Calculated properties

layered hexagonal (held flat) GaN with Zn on 16.7% of the cation sites and Hf on 16.7% of the cation sites, clamped to the wurtzite phase's (0001) plane at 0% biaxial strain, one quasi-random Ga32Zn8Hf8N48 cell / PBEsol (remark: not checked against measurements) / a-axis lattice parameter: 3.261 Å / lattice parameter c: 5.009 Å
Pca2₁ ZrO$_2$ with 6.25% Ca on cation sites, compensated by vacancies on 3.12% of O sites, (001) thin film under 0% biaxial strain, one quasirandom Zr$_{30}$Ca$_2$O$_{62}$ supercell / PBEsol (remark: not checked against measurements; the polar phase is strongly distorted) / a-axis lattice parameter: 5.206 Å / lattice constant b: 5.079 Å / lattice parameter c: 5.123 Å
BaTiO$_3$ perovskite, coherent epitaxial (001) film on LaNiO$_3$ substrate, space group P4mm, axes a$_{pc}$ ≤ b$_{pc}$ / LDA (remark: not checked against measurements) / cell length a: 3.759 Å / lattice parameter b: 3.759 Å / c: 4.332 Å / formula unit volume V$_{fu}$: 61.21 Å^3 / mean interoctahedral B–X–B bond angle: 168.3 deg
polar Pca2₁ phase of Hf$_{0.5}$Zr$_{0.5}$O$_2$ doped with C on 3.12% of anion sites and compensated by vacancies on 3.12% of O sites, 0 GPa, Hf$_{16}$Zr$_{16}$C$_2$O$_{60}$ quasirandom supercell, single configuration / r2SCAN (remark: not checked against measurements) / a-axis lattice parameter: 5.241 Å / lattice constant b: 5.076 Å / lattice parameter c: 5.100 Å
Pca2₁ HfO$_2$ with 3.12% La on cation sites and 1.56% H on anion sites, 0 GPa, Hf$_{31}$LaO$_{63}$H quasirandom supercell, single configuration / HSE06 (remark: not checked against measurements) / a-axis lattice parameter: 5.258 Å / lattice constant b: 5.052 Å / lattice parameter c: 5.080 Å
layered hexagonal (held flat) ZnO with Li on 4.17% of the cation sites and Sc on 4.17% of the cation sites, stress-free, one quasi-random Zn44Li2Sc2O48 cell / r2SCAN (remark: not checked against measurements) / a-axis lattice parameter: 3.424 Å / lattice parameter c: 4.467 Å
Al$_{0.75}$Sc$_{0.25}$N, layered hexagonal, buckling suppressed by constraint, cation-site dopants Mg (4.17%) and Zr (4.17%), 0 GPa, Al$_{32}$Sc$_{12}$Zr$_2$Mg$_2$N$_{48}$ quasirandom supercell, single configuration / PBEsol (remark: not checked against measurements) / a-axis lattice parameter: 3.432 Å / lattice parameter c: 4.279 Å
rock salt Al0.67Sc0.33N with Hf on 4.17% of the cation sites and C on 4.17% of the anion sites, stress-free, one quasi-random Al30Sc16Hf2C2N46 cell / r2SCAN (remark: not checked against measurements) / a-axis lattice parameter: 4.254 Å
zinc-blende AlN doped with 12.5% Mg on the cation sublattice and compensated by 4.17% vacancies on the N sublattice, 0 GPa, Al$_{42}$Mg$_6$N$_{46}$ quasirandom supercell, single configuration / LDA (remark: not checked against measurements) / a-axis lattice parameter: 4.397 Å
zinc blende AlN with Be on 16.7% of the cation sites and Ti on 16.7% of the cation sites, stress-free, one quasi-random Al32Be8Ti8N48 cell / r2SCAN (remark: not checked against measurements) / a-axis lattice parameter: 4.353 Å
cubic rocksalt (B1) ZnO with 4.17% manganese substitution on the cation sublattice, 0 GPa, Zn$_{46}$Mn$_2$O$_{48}$ quasirandom supercell, single configuration / LDA (remark: not checked against measurements) / a-axis lattice parameter: 4.218 Å
polar orthorhombic (Pca21) ZrO2 with Sc on 12.5% of the cation sites and compensating vacancies on 3.12% of the O sites, (111) film at 0% biaxial strain, one quasi-random Zr28Sc4O62 cell / LDA (remark: not checked against measurements; the polar phase is strongly distorted) / a-axis lattice parameter: 5.155 Å / lattice constant b: 5.025 Å / lattice parameter c: 5.051 Å
wurtzite-structure GaN containing 12.5 at.% beryllium and 12.5 at.% germanium relative to total cations, 0 GPa, Ga$_{36}$Be$_6$Ge$_6$N$_{48}$ quasirandom supercell, single configuration / HSE06 (remark: not checked against measurements) / a-axis lattice parameter: 3.135 Å / lattice parameter c: 5.097 Å
perovskite BaZrO3 with 1 Ca for Zr and 1 O vacancy in 8 formula units, lowest arrangement found, stress-free, space group Pm, pseudocubic axes a ≤ b ≤ c / r²SCAN+rVV10 (remark: not checked against measurements) / cell length a: 4.192 Å / lattice parameter b: 4.212 Å / c: 4.221 Å / formula unit volume V$_{fu}$: 74.54 Å^3 / mean interoctahedral B–X–B bond angle: 171.6 deg / max(abs(α − 90°), abs(β − 90°), abs(γ − 90°)): 0.1 deg
AlN, layered hexagonal, buckling suppressed by constraint, cation-site dopants Ca (8.33%) and Zr (8.33%), wz (0001) in-plane lattice, ε$_∥$ = -2%, 1 SQS, Al$_{40}$Ca$_4$Zr$_4$N$_{48}$ / LDA (remark: not checked against measurements) / a-axis lattice parameter: 3.125 Å / lattice parameter c: 4.620 Å
perovskite BaTiO$_3$/CaTiO$_3$ (111) superlattice, 3/1 cation-layer repeat, stress σ = 0, SG P1, axes a$_{pc}$ ≤ b$_{pc}$ ≤ c$_{pc}$ / r²SCAN+rVV10 (remark: not checked against measurements) / cell length a: 3.930 Å / lattice parameter b: 3.937 Å / c: 4.053 Å / formula unit volume V$_{fu}$: 62.71 Å^3 / mean interoctahedral B–X–B bond angle: 171.4 deg / max(abs(α − 90°), abs(β − 90°), abs(γ − 90°)): 0.2 deg